{"formula": "Al3GaS4Se2", "sg": "Cm, No. 8", "xc": "DFT-PBEsol", "Voigt–Reuss–Hill shear modulus [GPa]": 19.30, "E_VRH [GPa]": 47.34, "ω_max(Γ) of the simulation cell [cm⁻¹]": 486.8, "Ga2S2Se–Al2S2Se mixing energy (I41md endmembers as reference) [meV atom⁻¹]": 1.039, "ν_VRH": 0.227, "longitudinal wave velocity of the polycrystalline aggregate [km s⁻¹]": 4.262}
{"formula": "Zn2SiO4", "sg": "I-42d", "case": "Cr substituting for Si, 1 in 4", "xc": "DFT-r2SCAN", "total spin moment ms of the cell [μ_B]": 2, "largest atomic spin magnetic moment [μ_B]": 1.615}